Calculated properties

Task: estimate the PBEsol+D3(BJ) result for an Al4 As2 P1 Sb1(100) slab (I-42m, No. 121) (thickness t = 8.6 Å) (remark: doubtful: it includes the strain energy of another functional's geometry).
Answer: specific surface energy 1.3 J/m^2